Computed values

Au4In7Pd (space group #215) | SevenNet-0 (machine-learned potential) (remark: doubtful: the cell and its end members may not have kept one structure) | enthalpy of mixing ΔH_mix from the Fm-3m end members AuIn2 and AuPd2: -38.28 meV per atom